Crystal & Case & Method & d(Al-Si) of the new bond, product [Å] \\
\hline
dimerized Si(100)-(2×1), θ(H) = 1 ML, one H on every dimer atom & reaction Si-H* + AlEt3 → Si-AlEt2* + C2H6 (ligand exchange on a hydrogen-ended surface), in-plane supercell area 1.18 nm² & r2SCAN+rVV10 & 2.46 \\